{"compound": "a free-standing (101) film of 6 cation layers cut from polar orthorhombic (Pmn21) HfO2", "system": "indexed on a 3.4 × 5.1 × 3.8 Å cell, 1×2 cell, with 1 × (O²⁻ added on the positive face and O²⁻ taken off on the negative face) per 52 Å² cell", "method": "r²SCAN+rVV10", "remark": "not checked against measurements; it may have no barrier to the lower form; only metastable", "interplanar spacing of cation planes 1 and 2, indexed from the surface the polarization points toward [Å]": 2.511, "interplanar spacing of cation planes 2 and 3, indexed from the surface the polarization points toward [Å]": 2.536, "interplanar spacing of cation planes 3 and 4, indexed from the surface the polarization points toward [Å]": 2.556, "interplanar spacing of cation planes 4 and 5, indexed from the surface the polarization points toward [Å]": 2.636, "interplanar spacing of cation planes 5 and 6, indexed from the surface the polarization points toward [Å]": 2.554}
{"compound": "free-standing ZrO2 slab (parent phase: monoclinic P21/c, orientation: (110), cation layers: 8)", "system": "surface loading of 5 H2O for every 39 Å² of each face", "method": "r²SCAN+rVV10", "remark": "not checked against measurements", "mean interplanar spacing of cation planes 1 and 2 over both film surfaces, indexed from each surface inwards [Å]": 1.563, "mean interplanar spacing of cation planes 2 and 3 over both film surfaces, indexed from each surface inwards [Å]": 2.082, "mean interplanar spacing of cation planes 3 and 4 over both film surfaces, indexed from each surface inwards [Å]": 1.548, "mean interplanar spacing of cation planes 4 and 5 over both film surfaces, indexed from each surface inwards [Å]": 2.101}
{"compound": "free-standing Hf0.5Zr0.5O2 slab (parent phase: monoclinic P21/c, orientation: (011), cation layers: 12)", "system": "Hf and Zr alternating from plane to plane, clean and uncapped", "method": "r²SCAN+rVV10", "remark": "not checked against measurements", "mean interplanar spacing of cation planes 1 and 2 over both film surfaces, indexed from each surface inwards [Å]": 1.270, "mean interplanar spacing of cation planes 2 and 3 over both film surfaces, indexed from each surface inwards [Å]": 2.272, "mean interplanar spacing of cation planes 3 and 4 over both film surfaces, indexed from each surface inwards [Å]": 1.495, "mean interplanar spacing of cation planes 4 and 5 over both film surfaces, indexed from each surface inwards [Å]": 2.162, "mean interplanar spacing of cation planes 5 and 6 over both film surfaces, indexed from each surface inwards [Å]": 1.528, "mean interplanar spacing of cation planes 6 and 7 over both film surfaces, indexed from each surface inwards [Å]": 2.149}